* low-density amorphous structure of InGaZnO₄ at 5.24 grams per cubic centimetre, nearest metal to an H on metal at an O vacancy holding two H (charge 0): LAK ΔSCF on r2SCAN geometries (remark: not checked against measurements; a learned potential made the glass; most sites include a lasting rearrangement of the glass) ΔEB(Zn 2p) relative to the Zn average in the defect-free film (mean of 5 sites where the atom is Zn) 0.05 eV, minimum Zn 2p core-level binding-energy shift over 5 Zn sites (relative to the Zn mean in the defect-free film) -0.27 eV, Zn 2p binding energy minus its mean over Zn atoms in the defect-free film, highest of 5 sites where the atom in question is Zn 0.63 eV, 1-standard-deviation spread of the Zn 2p XPS chemical shift over the 5 sites at which that atom is zinc 0.36 eV
* amorphous 2:1:1 indium-gallium-zinc oxide, Zn atom (with a share of the trapped electrons; neighbours O at 2.02, 2.10 and 2.18 Å; nearest metal Zn at 2.57 Å; 1.58 Å from the defect) at an O vacancy (charge 0; the missing O was bonded to 2 In and 2 Zn; nearest metals Zn at 1.6 Å, Zn at 1.9 Å, In at 2.1 Å, In at 2.5 Å and Ga at 3.4 Å): r2SCAN ΔSCF (remark: not checked against measurements; a learned potential made the glass) Zn 2p chemical shift in binding energy, referenced to the average of all Zn sites in the defect-free film 0.24 eV